Simulation summary

compound; system; theory; remark; QCC C_Q for In-115 [MHz]
a-InZnO (In:Zn = 5:1); In atom (bonded to 5 O at 2.02 to 2.23 Å), melt-quench model no. 6, without defects; r²SCAN with semicore states; "such values missed their lab check, which had only other elements; a learned potential made the glass"; 174